Computed values

compound  symmetry  system  functional  calculated energy band gap [eV]
tetragonal LaPtInGa2  #129  (100) slab, 8.8 Å thick film  HISS+SOC  0.00
rhombohedral LiCrSe2  #166  (11-20) slab, 7.3 Å thick film  HISS  1.19
rhombohedral NiGeO3  #148  -  PBEsol+DMFT  4.79
tetragonal Fe2Pt3Ni  #123  (110) slab, 5.7 Å thick film  r2SCAN  0.00
orthorhombic HfCoAl2  #63  (001) slab, 9.9 Å thick film  HSE06  0.00
ThNI  P4/nmm  sheet, 1 layer  HSE06+D3(BJ)  3.87
monoclinic V5Mo7  #12  (100) slab, 12.9 Å thick film  HSE12s  0.00
orthorhombic WMo2Ge6  #69  (010) slab, 8.2 Å thick film  MS1  0.00